SevenNet-l3i5 (machine-learned potential) gives Ta2Nb4Se15 (space group Cm) a frequency of the lowest Γ-point optical mode (negative values denote imaginary frequencies) of 25.38 cm-1. DFT (PBEsol) gives HfSnO₄ (space group Cmmm, No. 65) (-1.2% axial strain in the [100] direction) a frequency of the lowest Γ-point optical mode (negative values denote imaginary frequencies) of 114.0 cm-1.